Relaxed structures from a DFT study of interstitial C at the threading edge (a-type) dislocation in AlN (P63mc)

They can include metastable forms and reference structures, such as a clean host or a free molecule. Learned potentials proposed many of the starting structures, and made any amorphous part.

The defect in the dipole's cell (Al340CN340, charge +1, net moment 1 μB), relaxed in r2SCAN:
681
Lattice="26.4386 0 -0.0002 1.6211 26.9622 -0.0001 0 0 9.9566" pbc="T T T"
Al 25.538 24.513 0.002
N 8.986 9.047 1.818
N 22.218 16.321 1.85
N 23.604 19.284 1.829
N 18.917 0.147 1.91
N 22.181 0.113 1.905
N 25.485 0.233 1.903
N 2.379 0.429 1.899
N 15.586 0.356 1.904
N 5.696 0.603 1.9
N 12.266 0.564 1.901
N 8.98 0.668 1.901
N 20.569 2.797 1.899
N 23.796 2.813 1.899
N 0.632 2.928 1.898
N 17.329 2.878 1.901
N 3.953 3.106 1.898
N 14.023 3.064 1.901
N 7.314 3.308 1.901
N 10.665 3.291 1.902
N 19.014 5.506 1.894
N 22.185 5.472 1.893
N 25.367 5.518 1.894
N 2.155 5.646 1.898
N 15.811 5.62 1.899
N 12.525 5.838 1.906
N 5.456 5.862 1.905
N 8.983 6.238 1.932
N 20.663 8.189 1.883
N 23.721 8.19 1.883
N 17.624 8.276 1.884
N 26.77 8.281 1.883
N 14.634 8.447 1.88
N 3.333 8.461 1.879
N 6.211 8.743 1.854
N 11.758 8.728 1.855
N 22.196 10.901 1.875
N 19.22 10.962 1.876
N 25.174 10.957 1.876
N 1.682 11.125 1.877
N 16.277 11.124 1.877
N 4.591 11.36 1.87
N 13.376 11.357 1.87
N 7.488 11.605 1.855
N 10.484 11.602 1.855
N 20.731 13.644 1.867
N 23.671 13.636 1.868
N 17.807 13.802 1.874
N 26.587 13.8 1.874
N 3.065 14.011 1.875
N 14.9 14.023 1.875
N 5.992 14.219 1.869
N 11.977 14.223 1.869
N 8.986 14.291 1.867
N 19.313 16.459 1.868
N 25.072 16.478 1.868
N 1.549 16.669 1.877
N 16.417 16.699 1.877
N 4.487 16.862 1.877
N 13.479 16.878 1.876
N 7.479 16.966 1.875
N 10.49 16.971 1.874
N 20.84 19.083 1.856
N 26.431 19.318 1.881
N 18.001 19.361 1.878
N 2.92 19.499 1.881
N 15.045 19.534 1.881
N 5.934 19.622 1.881
N 12.03 19.639 1.881
N 8.983 19.669 1.881
N 20.005 21.91 1.898
N 27.492 22.049 1.907
N 16.84 22.126 1.895
N 4.239 22.219 1.893
N 7.4 22.313 1.89
N 10.549 22.33 1.889
N 13.693 22.265 1.891
N 22.167 24.318 1.936
N 25.515 24.455 1.926
N 18.743 24.615 1.909
N 2.448 24.724 1.899
N 15.439 24.825 1.9
N 5.73 24.89 1.897
N 8.97 24.975 1.896
N 12.194 24.953 1.897
C 23.297 20.69 2.069
N 24.245 21.607 2.14
Al 22.211 18.06 2.442
Al 22.182 1.94 2.478
Al 18.936 1.975 2.478
Al 25.455 2.046 2.476
Al 2.33 2.223 2.478
Al 15.637 2.156 2.479
Al 5.665 2.405 2.477
Al 12.308 2.368 2.478
Al 8.987 2.481 2.477
Al 20.59 4.605 2.478
Al 23.784 4.62 2.478
Al 0.569 4.726 2.478
Al 17.388 4.684 2.478
Al 3.846 4.894 2.481
Al 14.128 4.857 2.481
Al 7.215 5.099 2.499
Al 10.777 5.08 2.502
Al 19.113 7.306 2.48
Al 22.191 7.272 2.479
Al 25.275 7.318 2.48
Al 1.903 7.438 2.482
Al 16.06 7.418 2.482
Al 4.904 7.625 2.484
Al 13.066 7.606 2.484
Al 7.727 7.926 2.49
Al 10.237 7.914 2.49
Al 20.689 9.982 2.478
Al 23.701 9.981 2.478
Al 17.697 10.073 2.478
Al 26.7 10.075 2.479
Al 14.747 10.247 2.477
Al 3.218 10.256 2.477
Al 6.122 10.514 2.473
Al 11.848 10.504 2.472
Al 8.986 10.744 2.471
Al 19.223 12.747 2.474
Al 22.196 12.679 2.474
Al 25.173 12.738 2.476
Al 1.673 12.917 2.475
Al 16.287 12.92 2.475
Al 4.592 13.142 2.475
Al 13.378 13.145 2.474
Al 7.507 13.352 2.476
Al 10.467 13.351 2.476
Al 20.719 15.412 2.469
Al 23.679 15.396 2.476
Al 17.797 15.589 2.475
Al 26.597 15.582 2.471
Al 3.078 15.794 2.477
Al 14.893 15.816 2.475
Al 6.012 15.988 2.478
Al 11.961 15.995 2.477
Al 8.987 16.058 2.477
Al 19.342 18.233 2.476
Al 25.072 18.243 2.454
Al 1.52 18.447 2.48
Al 16.466 18.493 2.478
Al 4.465 18.642 2.479
Al 7.473 18.744 2.477
Al 13.508 18.662 2.477
Al 10.5 18.75 2.477
Al 21.327 20.758 2.538
Al 26.049 21.029 2.511
Al 18.329 21.13 2.475
Al 2.72 21.271 2.47
Al 15.218 21.315 2.475
Al 5.852 21.403 2.475
Al 12.101 21.423 2.475
Al 8.98 21.453 2.475
Al 23.889 23.523 2.512
Al 20.335 23.669 2.485
Al 27.293 23.828 2.476
Al 17.024 23.906 2.477
Al 4.139 24.002 2.476
Al 7.372 24.102 2.475
Al 10.576 24.12 2.475
Al 13.781 24.053 2.476
Al 22.166 26.206 2.476
Al 25.476 26.307 2.465
Al 18.819 26.412 2.481
Al 2.384 26.516 2.477
Al 15.5 26.62 2.477
Al 5.696 26.684 2.476
Al 8.971 26.774 2.476
Al 12.222 26.752 2.476
N 7.696 7.833 4.341
N 10.269 7.823 4.342
N 8.986 10.714 4.327
N 20.702 15.373 4.348
N 22.209 17.967 4.297
N 25.044 18.192 4.325
N 18.934 1.994 4.391
N 22.184 1.959 4.391
N 25.461 2.08 4.384
N 15.637 2.18 4.39
N 2.33 2.253 4.387
N 5.667 2.431 4.391
N 12.305 2.393 4.393
N 8.986 2.503 4.392
N 20.592 4.614 4.383
N 23.784 4.633 4.382
N 0.567 4.747 4.382
N 17.392 4.696 4.384
N 3.84 4.916 4.386
N 14.133 4.876 4.388
N 7.226 5.129 4.394
N 10.758 5.113 4.394
N 19.118 7.302 4.373
N 22.192 7.271 4.373
N 25.271 7.317 4.372
N 1.889 7.432 4.369
N 16.075 7.407 4.371
N 4.871 7.601 4.362
N 13.098 7.579 4.363
N 20.687 9.97 4.366
N 23.703 9.972 4.366
N 17.692 10.056 4.366
N 26.705 10.061 4.366
N 3.223 10.237 4.364
N 14.742 10.226 4.365
N 6.126 10.486 4.352
N 11.843 10.475 4.353
N 19.209 12.724 4.36
N 22.196 12.662 4.36
N 25.187 12.719 4.361
N 1.69 12.895 4.363
N 16.272 12.897 4.364
N 4.605 13.123 4.361
N 13.364 13.122 4.362
N 7.514 13.332 4.35
N 10.458 13.331 4.35
N 23.691 15.364 4.353
N 17.783 15.567 4.361
N 26.618 15.554 4.356
N 3.088 15.781 4.365
N 14.881 15.795 4.365
N 6.019 15.975 4.362
N 8.986 16.047 4.36
N 11.952 15.98 4.361
N 19.349 18.209 4.352
N 1.488 18.444 4.368
N 16.471 18.476 4.37
N 4.454 18.635 4.371
N 7.469 18.739 4.369
N 10.497 18.744 4.369
N 13.508 18.652 4.369
N 21.418 20.746 4.408
N 18.363 21.131 4.39
N 2.693 21.275 4.377
N 15.232 21.316 4.382
N 5.842 21.408 4.379
N 12.105 21.426 4.379
N 8.978 21.457 4.378
N 20.366 23.697 4.408
N 17.037 23.924 4.393
N 27.289 23.856 4.391
N 4.131 24.019 4.388
N 7.369 24.116 4.384
N 10.576 24.133 4.384
N 13.786 24.068 4.387
N 22.168 26.229 4.398
N 18.823 26.437 4.396
N 25.491 26.364 4.378
N 2.384 26.549 4.388
N 15.501 26.644 4.392
N 5.696 26.709 4.388
N 8.971 26.794 4.388
N 12.221 26.772 4.389
N 25.946 21.075 4.458
N 23.924 23.577 4.462
Al 12.536 5.847 4.941
Al 5.445 5.873 4.939
Al 8.984 6.296 4.86
Al 8.986 8.988 4.941
Al 20.87 19.062 4.948
Al 18.902 0.19 4.964
Al 22.184 0.158 4.967
Al 25.506 0.297 4.964
Al 15.579 0.386 4.968
Al 2.39 0.469 4.967
Al 5.701 0.629 4.964
Al 12.263 0.588 4.965
Al 8.981 0.689 4.963
Al 20.566 2.822 4.965
Al 23.801 2.844 4.964
Al 17.323 2.906 4.964
Al 0.64 2.966 4.963
Al 3.956 3.138 4.961
Al 14.02 3.091 4.962
Al 7.316 3.336 4.955
Al 10.665 3.318 4.956
Al 19.016 5.516 4.962
Al 22.185 5.484 4.963
Al 25.366 5.533 4.961
Al 15.819 5.631 4.958
Al 2.149 5.662 4.957
Al 20.663 8.184 4.965
Al 23.721 8.186 4.965
Al 17.625 8.267 4.965
Al 26.77 8.274 4.964
Al 3.329 8.446 4.964
Al 14.639 8.431 4.964
Al 6.216 8.708 4.955
Al 11.754 8.692 4.955
Al 19.21 10.941 4.966
Al 22.194 10.882 4.966
Al 25.182 10.937 4.966
Al 1.696 11.101 4.965
Al 16.266 11.103 4.965
Al 4.606 11.335 4.963
Al 13.363 11.332 4.962
Al 7.502 11.574 4.96
Al 10.473 11.572 4.96
Al 20.714 13.607 4.966
Al 23.677 13.597 4.968
Al 17.789 13.777 4.964
Al 26.61 13.761 4.966
Al 3.086 13.985 4.965
Al 14.882 13.998 4.964
Al 6.01 14.196 4.964
Al 11.963 14.2 4.963
Al 8.987 14.273 4.962
Al 22.191 16.237 4.965
Al 19.299 16.434 4.964
Al 25.102 16.391 4.968
Al 1.566 16.641 4.97
Al 16.403 16.674 4.966
Al 4.502 16.842 4.969
Al 13.468 16.859 4.967
Al 7.486 16.953 4.966
Al 10.487 16.957 4.966
Al 18.017 19.338 4.97
Al 26.385 19.271 4.988
Al 2.91 19.484 4.977
Al 15.05 19.52 4.971
Al 5.933 19.614 4.971
Al 12.032 19.631 4.969
Al 8.984 19.664 4.969
Al 20.065 21.891 4.968
Al 16.854 22.127 4.968
Al 27.531 22.084 4.978
Al 4.243 22.228 4.97
Al 7.403 22.321 4.969
Al 10.552 22.336 4.968
Al 13.698 22.27 4.969
Al 22.117 24.406 4.975
Al 18.739 24.64 4.974
Al 25.596 24.599 4.968
Al 2.468 24.769 4.974
Al 15.438 24.845 4.969
Al 5.738 24.915 4.969
Al 8.974 24.992 4.967
Al 12.194 24.969 4.967
Al 23.543 18.844 5.097
Al 24.43 21.95 5.23
N 6.212 8.744 6.832
N 11.758 8.728 6.834
N 8.986 9.047 6.796
N 4.592 11.36 6.848
N 13.376 11.357 6.849
N 7.489 11.605 6.833
N 10.484 11.602 6.834
N 20.724 13.628 6.846
N 23.673 13.621 6.846
N 5.993 14.219 6.848
N 11.977 14.223 6.847
N 8.986 14.292 6.845
N 22.198 16.276 6.832
N 19.305 16.443 6.845
N 25.097 16.434 6.845
N 20.828 19.019 6.812
N 26.422 19.285 6.846
N 22.186 0.127 6.888
N 18.91 0.163 6.885
N 25.505 0.27 6.88
N 2.385 0.437 6.877
N 15.586 0.356 6.882
N 5.697 0.605 6.878
N 12.266 0.564 6.88
N 8.98 0.669 6.879
N 20.567 2.802 6.877
N 23.799 2.82 6.877
N 0.639 2.94 6.876
N 17.326 2.882 6.879
N 3.955 3.109 6.877
N 14.022 3.065 6.879
N 7.315 3.309 6.88
N 10.666 3.291 6.88
N 19.012 5.507 6.873
N 22.185 5.473 6.871
N 25.368 5.52 6.872
N 2.158 5.649 6.876
N 15.81 5.621 6.877
N 12.525 5.838 6.884
N 5.457 5.863 6.883
N 8.983 6.238 6.91
N 20.663 8.188 6.862
N 23.721 8.189 6.862
N 17.623 8.275 6.862
N 26.772 8.28 6.861
N 14.633 8.447 6.858
N 3.335 8.461 6.857
N 22.195 10.896 6.853
N 19.218 10.957 6.854
N 25.176 10.953 6.854
N 1.685 11.121 6.855
N 16.276 11.122 6.855
N 17.803 13.796 6.852
N 26.596 13.786 6.852
N 3.067 14.008 6.853
N 14.899 14.023 6.853
N 1.555 16.662 6.856
N 16.415 16.698 6.856
N 4.489 16.862 6.855
N 13.478 16.879 6.854
N 7.48 16.966 6.853
N 10.49 16.971 6.853
N 23.569 19.055 6.855
N 18 19.359 6.859
N 2.918 19.501 6.862
N 15.043 19.535 6.858
N 5.934 19.622 6.86
N 12.029 19.639 6.859
N 8.983 19.669 6.859
N 20.013 21.908 6.871
N 16.837 22.129 6.869
N 27.56 22.077 6.858
N 4.253 22.222 6.868
N 7.404 22.314 6.867
N 10.55 22.33 6.867
N 13.692 22.266 6.868
N 22.151 24.381 6.893
N 18.747 24.612 6.889
N 25.592 24.586 6.871
N 2.462 24.741 6.88
N 15.439 24.826 6.878
N 5.734 24.894 6.875
N 8.971 24.976 6.874
N 12.194 24.953 6.875
N 24.421 21.928 7.083
Al 8.986 10.744 7.449
Al 26.131 21.031 7.409
Al 23.938 23.748 7.421
Al 18.931 1.984 7.458
Al 22.181 1.951 7.457
Al 25.465 2.066 7.459
Al 2.334 2.229 7.457
Al 15.636 2.157 7.457
Al 5.666 2.407 7.456
Al 12.308 2.368 7.457
Al 8.987 2.481 7.456
Al 20.589 4.608 7.457
Al 23.784 4.625 7.457
Al 0.573 4.733 7.458
Al 17.386 4.687 7.457
Al 3.848 4.896 7.459
Al 14.127 4.858 7.46
Al 7.215 5.099 7.477
Al 10.777 5.08 7.481
Al 19.112 7.307 7.459
Al 22.191 7.273 7.458
Al 25.276 7.318 7.459
Al 1.905 7.439 7.461
Al 16.059 7.418 7.46
Al 4.905 7.625 7.462
Al 13.066 7.606 7.462
Al 7.727 7.926 7.469
Al 10.237 7.914 7.468
Al 20.688 9.979 7.456
Al 23.701 9.98 7.456
Al 17.695 10.071 7.457
Al 26.702 10.073 7.457
Al 14.746 10.247 7.455
Al 3.22 10.255 7.456
Al 6.123 10.514 7.451
Al 11.847 10.504 7.451
Al 19.218 12.739 7.454
Al 22.195 12.673 7.454
Al 25.176 12.732 7.455
Al 1.679 12.91 7.455
Al 16.284 12.917 7.453
Al 4.594 13.141 7.453
Al 13.377 13.145 7.452
Al 7.508 13.352 7.455
Al 10.467 13.351 7.454
Al 20.708 15.391 7.454
Al 23.683 15.383 7.451
Al 17.789 15.58 7.454
Al 26.609 15.565 7.458
Al 3.083 15.792 7.456
Al 14.891 15.815 7.454
Al 6.014 15.988 7.457
Al 11.961 15.996 7.455
Al 8.988 16.058 7.456
Al 22.214 18.013 7.461
Al 19.323 18.207 7.457
Al 25.05 18.209 7.465
Al 1.516 18.44 7.463
Al 16.461 18.492 7.456
Al 4.465 18.642 7.458
Al 7.473 18.744 7.456
Al 13.506 18.663 7.455
Al 10.499 18.75 7.455
Al 21.197 20.654 7.505
Al 18.308 21.13 7.457
Al 2.742 21.277 7.461
Al 15.215 21.316 7.453
Al 5.859 21.404 7.454
Al 12.101 21.423 7.453
Al 8.982 21.453 7.454
Al 20.347 23.677 7.468
Al 27.307 23.85 7.459
Al 17.024 23.908 7.456
Al 4.145 24.006 7.455
Al 7.374 24.102 7.454
Al 10.576 24.12 7.454
Al 13.781 24.054 7.454
Al 22.152 26.239 7.463
Al 18.818 26.413 7.459
Al 25.509 26.368 7.468
Al 2.391 26.53 7.458
Al 15.5 26.621 7.456
Al 5.699 26.687 7.455
Al 8.972 26.774 7.454
Al 12.222 26.753 7.454
Al 24.252 21.729 9.067
N 1.888 7.431 9.348
N 16.076 7.407 9.349
N 4.871 7.6 9.34
N 13.098 7.579 9.342
N 7.696 7.833 9.32
N 10.269 7.823 9.32
N 20.688 9.97 9.345
N 23.703 9.972 9.345
N 17.693 10.057 9.345
N 26.705 10.062 9.345
N 3.223 10.237 9.343
N 14.742 10.226 9.344
N 6.126 10.486 9.331
N 11.844 10.475 9.332
N 8.986 10.714 9.305
N 19.212 12.727 9.341
N 22.197 12.664 9.339
N 25.185 12.72 9.341
N 1.688 12.896 9.344
N 16.273 12.897 9.343
N 4.605 13.123 9.34
N 13.364 13.122 9.34
N 7.514 13.332 9.329
N 10.458 13.331 9.329
N 20.713 15.386 9.335
N 23.693 15.369 9.33
N 17.785 15.567 9.341
N 26.611 15.557 9.345
N 3.087 15.78 9.345
N 14.882 15.795 9.344
N 6.019 15.975 9.34
N 8.986 16.046 9.338
N 11.952 15.98 9.34
N 22.228 18.002 9.33
N 19.349 18.21 9.334
N 25.054 18.194 9.346
N 16.469 18.475 9.347
N 4.458 18.635 9.349
N 7.47 18.739 9.347
N 10.498 18.744 9.347
N 13.508 18.652 9.348
N 21.378 20.738 9.305
N 26.041 21.054 9.306
N 23.893 23.584 9.346
N 18.935 1.991 9.371
N 22.185 1.953 9.369
N 25.458 2.069 9.369
N 15.637 2.18 9.369
N 2.329 2.251 9.366
N 5.667 2.431 9.37
N 12.305 2.393 9.371
N 8.986 2.503 9.371
N 20.593 4.612 9.362
N 23.784 4.631 9.361
N 0.565 4.743 9.362
N 17.392 4.696 9.363
N 3.84 4.915 9.365
N 14.133 4.876 9.366
N 7.226 5.129 9.372
N 10.758 5.113 9.373
N 19.119 7.302 9.351
N 22.192 7.27 9.352
N 25.271 7.316 9.351
N 1.497 18.441 9.35
N 18.354 21.132 9.367
N 2.699 21.282 9.371
N 15.23 21.317 9.361
N 5.844 21.409 9.359
N 12.105 21.426 9.357
N 8.978 21.458 9.356
N 20.369 23.694 9.385
N 27.277 23.848 9.377
N 17.036 23.923 9.372
N 4.131 24.02 9.367
N 7.369 24.117 9.363
N 10.576 24.133 9.362
N 13.786 24.068 9.365
N 22.164 26.22 9.387
N 25.485 26.327 9.386
N 18.823 26.436 9.373
N 2.382 26.544 9.369
N 15.501 26.644 9.37
N 5.696 26.709 9.367
N 8.971 26.794 9.366
N 12.221 26.772 9.367
Al 8.983 6.296 9.839
Al 23.552 19.153 9.817
Al 22.183 0.147 9.946
Al 18.904 0.183 9.948
Al 25.498 0.276 9.948
Al 15.579 0.386 9.946
Al 2.387 0.465 9.945
Al 5.7 0.629 9.943
Al 12.263 0.588 9.944
Al 8.981 0.689 9.942
Al 20.567 2.819 9.944
Al 23.8 2.84 9.944
Al 17.324 2.904 9.943
Al 0.637 2.96 9.943
Al 3.955 3.136 9.94
Al 14.021 3.091 9.94
Al 7.316 3.335 9.934
Al 10.665 3.318 9.934
Al 19.016 5.516 9.941
Al 22.185 5.483 9.942
Al 25.366 5.532 9.94
Al 15.819 5.631 9.936
Al 2.148 5.66 9.936
Al 12.537 5.847 9.919
Al 5.444 5.872 9.918
Al 20.663 8.184 9.943
Al 23.721 8.186 9.943
Al 17.626 8.267 9.944
Al 26.769 8.274 9.943
Al 3.329 8.446 9.943
Al 14.639 8.431 9.943
Al 6.216 8.708 9.933
Al 11.754 8.692 9.933
Al 8.986 8.988 9.919
Al 19.212 10.944 9.944
Al 22.194 10.885 9.944
Al 25.182 10.939 9.945
Al 1.695 11.102 9.944
Al 16.266 11.103 9.943
Al 4.605 11.335 9.941
Al 13.363 11.332 9.94
Al 7.502 11.574 9.938
Al 10.473 11.572 9.938
Al 20.719 13.616 9.944
Al 23.677 13.605 9.944
Al 17.79 13.778 9.944
Al 26.607 13.766 9.944
Al 3.085 13.985 9.944
Al 14.882 13.998 9.942
Al 6.009 14.196 9.943
Al 11.963 14.2 9.942
Al 8.987 14.273 9.94
Al 22.209 16.268 9.94
Al 19.302 16.435 9.945
Al 25.089 16.419 9.941
Al 1.563 16.644 9.947
Al 16.404 16.674 9.945
Al 4.502 16.842 9.947
Al 13.468 16.859 9.945
Al 7.486 16.953 9.945
Al 10.488 16.957 9.944
Al 20.863 19.064 9.949
Al 18.013 19.339 9.949
Al 26.396 19.297 9.947
Al 15.049 19.52 9.95
Al 5.935 19.615 9.949
Al 12.032 19.631 9.948
Al 8.985 19.664 9.947
Al 20.057 21.893 9.949
Al 7.403 22.321 9.948
Al 10.552 22.336 9.947
Al 13.697 22.27 9.948
Al 22.142 24.373 9.95
Al 2.457 24.759 9.948
Al 15.438 24.845 9.948
Al 5.736 24.914 9.947
Al 8.974 24.992 9.945
Al 12.194 24.969 9.945
Al 2.915 19.486 9.952
Al 16.85 22.129 9.952
Al 27.497 22.069 9.954
Al 4.244 22.23 9.952
Al 18.741 24.639 9.952
